Computed values

The vacancy–C complex (V(Ge)–C(Ge)) in Ge (at the measured lattice, charge -2, spin 1, about Cs symmetry, nucleus: Ge with 4 Ge at 2.46 to 2.51 Å, 4.92 Å from the atom with the most spin, mean of 2 alike) was studied in r2SCAN on HSE06 geometries (remark: the isotropic part lacks core polarization), where its isotropic ⁷³Ge hyperfine constant equals -4.44 MHz and its anisotropic ⁷³Ge hyperfine coupling constant b (A∥ = a + 2b) equals -0.53 MHz.